Computed values

SrMg2Au (Cmcm)
functional: r2SCAN
volume per atom: 26.2 A^3/atom

In₈NiAs₇S₃₂ (C2, #5)
functional: r2SCANh
volume per atom: 26.0 A^3/atom